DFT results

(10-10) wurtzite SiC surface, 8.0 Å thick hydrogen-passivated film by r2SCAN meta-GGA → computed VBM–CBM gap 3.4 eV; vs experiment: bulk SiC (2H, P63mc): band gap = 3.2 eV
trigonal VSi3C4 (P3m1), neutral silicon vacancy (Vac_{Si}) (site 2 of 3), 32-site supercell, all Δμ = 0 relative to the elemental phases by DFT (PBEsol) (remark: doubtful: it includes the strain energy of another functional's geometry) → energy of formation 6.2 eV